DFT results

With GGA-PBEsol, we obtain for cubic Li8TeO3 [Pm-3m] (remark: doubtful: the cell and its end members may not have kept one structure) an energy of mixing from Li2O and Li2Te in the Fm-3m structure of 298.8 meV/atom.